Calculated properties

With r2SCAN meta-GGA, we obtain for NaPtCu (Imma) an average volume per atom of 16 Å³ per atom.
With r2SCAN+rVV10, we obtain for LiCaAs (P63mc) an E_f of -1.2 eV atom⁻¹.